DFT results

Calculations on the (10-10) surface of Cs3F2Cl [P-3m1] (7.6 Å film) with HSE06 hybrid DFT yield an electron affinity of 1.06 eV.